Simulation summary

Crystal & Symmetry & Theory & Result & observed \\
\hline
V2CAs & P63/mmc & B3LYP & a 3.135 Å; length of lattice vector c 11.232 Å & a = 3.11, c = 11.3 Å (MAX phase) \\
Heusler VRu$_2$Si & - & r²SCAN & volume 12.8 Å³/atom & - \\